Simulation summary

Within r²SCAN+rVV10, VLiO3 [Cmce, orthorhombic] is found to have a G-modulus of 21 GPa and a tensile modulus of 57 GPa.

Within r²SCAN+U, Al2NiSiO6 [R3, rhombohedral] is found to have a G-modulus of 149.8 GPa and a tensile modulus of 375 GPa.

Within r²SCAN+rVV10, RbS [Pbam, orthorhombic] is found to have a G-modulus of 13 GPa and a tensile modulus of 32 GPa.

NO2 [P1, triclinic] (no spin) was studied in r²SCAN+rVV10, where its G-modulus equals 6.5 GPa and its tensile modulus equals 16.8 GPa.

V2CaO6 [C2/m, monoclinic] was studied in DFT-r2SCAN, where its G-modulus equals 43 GPa and its tensile modulus equals 105 GPa.

stibiocolumbite (NbSbO4) was studied in r²SCAN+rVV10, where its G-modulus equals 50 GPa and its tensile modulus equals 125 GPa.

Al3Cr4Sc2C3 [C2/m, monoclinic] (no spin) was studied in DFT-r2SCAN, where its G-modulus equals 110 GPa and its tensile modulus equals 270 GPa.

Within DFT-r2SCAN, AlCu4V [F-43m, cubic] is found to have a G-modulus of 63 GPa and a tensile modulus of 166 GPa.